DFT results

Compound & Symmetry & System & Functional & Remark & Substitutional energy [eV] \\
\hline
Ca₃LaTi₄O₁₂ & Pm & F_{O} defect (site 4 of 8), 1 in 24 & HSE & - & 0.66 \\
Zn₄SeTe₃ & P4̄3m & As_{Se} defect, 1 in 4 & WC & doubtful & 1.53 \\
TlCuHfS₃ & Cmcm & Ta_{Hf} defect, 1 in 6 & HSE & doubtful: it includes the strain energy of another functional's geometry & 2.83 \\
Fe₆Co₃Pt₄Ni₃ & Cmmm & Al_{Fe} defect (next to 2 Co, 4 Fe, 2 Ni and 4 Pt), 1 in 12 & SOGGA11 & doubtful: it includes the strain energy of another functional's geometry & -1.31 \\
Ir & - & Mo_{Ir} defect, 1 in 27 & MACE-MPA-0 (machine-learned potential) & - & -1.17 \\
Rh₂PtIn & I4/mmm & Zn_{In} defect, 1 in 8 & GGA-PBEsol & - & 0.19 \\
Pd₂AuCu₃ & P4/mmm & Pt_{Pd} defect, 1 in 8 & HSE & - & 0.07 \\
FeAuZn & P4/nmm & Ni substituting for Fe, 1 in 8 & AM05 & doubtful: it includes the strain energy of another functional's geometry & -0.44 \\